Simulation summary

With r²SCAN, we obtain for O-vacancy defect in an a-Ga-Zn-O film composition of Ga:Zn = 1:5 (atomic) (structure 4, 150 atoms per cell, E<sub>F</sub> = E<sub>C</sub>, μ = ½E(O<sub>2</sub>)) (remark: a learned potential made the glass; not checked against measurements) a combined formation (lowest) and long-range migration energy, E<sub>f</sub> + E<sub>b</sub>, in the +2 charge state of 4.11 eV. With r²SCAN+rVV10 on rev-vdW-DF2 geometries, we obtain for an ordered monolayer of the thiol C6H6S (R-SH → RS* + ½ H2, R = phenyl) on Cu(100) (clean surface) (molecular coverage 3.94 nm⁻², 2 per periodic cell) (remark: not checked against measurements) a work function of the bare surface of 4.67 eV. With HSE06 + Boltzmann transport with a constant mean free path, we obtain for B2 Ba1 Ir2 [I4/mmm, No. 139] (structure optimized with r2SCAN) (remark: not checked against measurements) an orbital contribution to the transverse MR ratio (3-axis avg., B·λ = 100 T·nm) of 1.4 %, an orbital contribution to the transverse MR ratio (3-axis avg., B·λ = 1000 T·nm) of 46 %, an ordinary (orbital) longitudinal magnetoresistance averaged over three axes at a field–mean-free-path product of 100 T nm of 0.46 % and an ordinary (orbital) longitudinal magnetoresistance averaged over three axes at a field–mean-free-path product of 1000 T nm of 11 %. With HSE06 on r²SCAN geometries, we obtain for an O atom (bonded to 3 In and 2 Zn; 3.43 Å from the defect) at an O vacancy holding two H (charge +2; as one H on metal and a hydroxyl; the missing O was bonded to 2 In and 2 Zn; nearest metals Zn at 2.0 Å, In at 2.1 Å, In at 2.6 Å, Zn at 3.0 Å and Zn at 3.0 Å) in amorphous In-Zn-O with In:Zn = 1:2 (remark: such values missed their lab check; a learned potential made the glass) a ¹⁷O quadrupolar coupling constant C_Q of -1.60 MHz. With harmonic transition-state theory on r²SCAN+rVV10//rev-vdW-DF2, we obtain for the elementary step Co(CO)<sub>2</sub>* → Co(CO)* + CO* on CoAl(110) with mixed Al/Co termination (remark: the same calculation in rev-vdW-DF2 missed its lab check on barriers; the energy of spin polarization is rev-vdW-DF2's; the slab's lower magnetic state isn't used) a log10 of the forward rate constant in s⁻¹ at 200 °C of 7.9, a log10 of the forward rate constant in s⁻¹ at 300 °C of 8.8, a log10 of the forward rate constant in s⁻¹ at 400 °C of 9.4 and a log10 of the reverse rate coefficient in s⁻¹ per surface site at 300 °C, for unit coverages of the reacting species of 9.3. With HISS, we obtain for a Ge vacancy near the interface of pseudomorphic Si0.75Ge0.25 on Si(001) (7.6 Å into the Si0.75Ge0.25 from interface 1, at a site bonded to 2 Ge + 2 Si) (remark: one site in one model; one charge is only metastable; the same calculation in HSE06 missed its lab check) an energy of the +2/+1 transition level relative to the valence-band edge of Si<sub>0.75</sub>Ge<sub>0.25</sub> of -0.08 eV. With r²SCAN ΔSCF, we obtain for an O atom (of a hydroxyl; neighbours Ga at 1.86 Å (which has 4 O), Zn at 1.93 Å (4 O); H at 1.001 Å; 1.0 Å from the defect) at interstitial H (charge +1; as a hydroxyl; nearest metals Zn at 2.3 Å, Ga at 2.4 Å, Zn at 2.6 Å, Zn at 2.8 Å and Ga at 3.1 Å) in amorphous Ga-Zn-O with Ga:Zn = 2:1 (remark: a learned potential made the glass; without the cell's charged background, about 0.2 eV higher per unit of positive charge) an O 1s core-level binding energy shift relative to the O average in the defect-free film of 1.01 eV. Calculations on an O atom (neighbours Zn at 1.91 Å (which has 4 O), Zn at 2.01 Å (3 O), Zn at 2.05 Å (4 O), Zn at 2.19 Å (4 O); 3.65 Å from the defect) at an O vacancy holding one H (charge 0; as H on metal; the missing O was bonded to 2 Ga and 2 Zn; nearest metals Ga at 1.8 Å, Zn at 2.6 Å, Zn at 2.8 Å, Zn at 3.3 Å and Ga at 3.4 Å) in amorphous Ga-Zn-O with Ga:Zn = 1:2 with HSE06 on r²SCAN geometries (remark: not checked against measurements; a learned potential made the glass; this form is never the stable one in HSE06) yield an isotropic ¹⁷O hyperfine constant a<sub>iso</sub> of -44.3 MHz, a principal ¹⁷O hyperfine coupling constant of smallest magnitude of -31.3 MHz, a ¹⁷O hyperfine coupling A<sub>yy</sub> (intermediate-magnitude principal value) of -31.5 MHz and a ¹⁷O hyperfine coupling A<sub>zz</sub> (largest-magnitude principal value) of -70.1 MHz. Calculations on Ir_5 on clean TiC(100) (unreacted with the surface) with RPBE (remark: the same calculation in r2SCAN+rVV10 missed its lab check; a larger cell may hold a lower, longer shape; rests on an intact structure that is metastable against reacting with the surface) yield an energy of the heaped or upright form less the flat-lying form of 0.15 eV. With r²SCAN+rVV10, we obtain for HfO<sub>2</sub>:Al (6.25 cat%) in the monoclinic P21/c phase with compensating V_O on 1.56% of sites (on a (001) polar-phase template at +2% epitaxial strain, in its own energetically favored orientation, one Hf<sub>30</sub>Al<sub>2</sub>O<sub>63</sub> quasirandom configuration) (remark: not checked against measurements) a total energy difference with respect to the Pca2_1 ferroelectric film of -72.2 meV per formula unit. Calculations on the H interstitial in monoclinic gallium oxide (ground-state structure at each charge state q) with r²SCAN (remark: not checked against measurements) yield a defect relaxation volume in charge state +1 at E<sub>F</sub> = E<sub>VBM</sub> of 2.7 Å^3, a V<sub>rel</sub> (q = +1, E<sub>F</sub> = CBM) of 9.9 Å^3, a strain derivative of the defect formation energy, dE_f/dε, for biaxial tension in the (001) plane, q = +1, E<sub>F</sub> at the VBM of -31 meV/% and a formation energy change per unit tensile strain under [100] uniaxial stress, q = +1, E<sub>F</sub> at the valence band maximum of -12 meV/%. With DD-PBE0 on HSE06 geometries, we obtain for a Si vacancy in zircon-type ZrSiO<sub>4</sub> (charge -3, spin 1/2, about Cs symmetry, nucleus: O with 2 Zr at 2.06 to 2.15 Å and 1 O at 2.23 Å, with the most spin) (remark: this charge is never the stable one) a ¹⁷O isotropic hyperfine coupling constant of -64.4 MHz, a ¹⁷O dipolar hyperfine coupling T (A∥ = a<sub>iso</sub> + 2T) of -131 MHz, a ¹⁷O NQCC of -14.8 MHz and a ∫(ρ↑ − ρ↓) dV over the atom's Voronoi cell of 0.878 electrons. Calculations on chromium atom replacing selenium in a free-standing 2H-WSe<sub>2</sub> monolayer with HSE yield a favoured charge state q for E<sub>F</sub> in the middle of the gap of 0.00 e, a most positive stable charge state of 1 e and a most negative stable charge state of -1 e. Calculations on the reaction SiH3* + H* → SiH2* + H2(g) (elimination from an adsorbed fragment; the group's H leaves with the other site's H) at two neighbouring top atoms (C-SiH3 and C-H) on 4H-SiC(000-1) (rest of the surface covered with H) (cell area 0.98 nm²) with transition-state theory on HSE06-D3(BJ)//r²SCAN+rVV10 (remark: not checked against measurements) yield a log₁₀ k at 1100 °C (barrier crossing, k in s⁻¹) of -0.3, a log₁₀ k at 1350 °C (barrier crossing, k in s⁻¹) of 1.8 and a log₁₀ k at 1600 °C (barrier crossing, k in s⁻¹) of 3.3. With transition-state theory on rev-vdW-DF2//r²SCAN+rVV10, we obtain for the reaction O-H* + Hf(MeCp)2Me(OMe) → O-Hf(MeCp)2(OMe)* + CH4 (Hf(MeCp)2Me(OMe) = methoxo(methyl)bis(methylcyclopentadienyl)hafnium) at a full inhibitor layer of acetic acid (bound by AcOH + OH* → C2H3O2* + H2O; 3.4 per nm²) on amorphous SiO<sub>2</sub> with 4.1 OH/nm² (1.45 nm² supercell, gas pressure 10 Pa) (remark: not checked against measurements; a spectator ligand has slipped on or left its metal; one patch of a glass that a learned potential made; the slab has a lower form; with estimated vibrations) a log10 of the rate constant of the reverse reaction in s⁻¹ at 250 °C of -3.8. Calculations on polar Pca2₁ HfO<sub>2</sub> containing Sm on 6.25% of cation sites together with compensating O-site vacancies on 1.56% of O sites (0 GPa, one Hf<sub>30</sub>Sm<sub>2</sub>O<sub>63</sub> quasirandom supercell, spatially uniform +P to −P switching, cross-plane oxygen motion through Pbcm) with r²SCAN+rVV10 (remark: 4f levels left out) yield a volume per cation at the transition state of 32.93 Å^3 and a calculated E<sub>gap</sub> (at the transition state) of 3.8 eV.